Ni$_{2}$Te$_{3}$O$_{8}$ (C2/c, no. 15), (110)-oriented surface / r²SCAN+U / surface energy 0.4 J/m²
Ni$_{9}$Mg$_{2}$Pr (R-3m, no. 166), (01-15)-oriented surface / r2SCAN / surface energy 1.8 J/m²
Ag2MgSiSe4 (Pc), (010) surface / r²SCAN+rVV10 / surface energy 0.4 J/m²
Cd$_{2}$Si$_{2}$Sb$_{3}$P (C2, no. 5), (101)-oriented surface / r2SCAN / surface energy 0.5 J/m²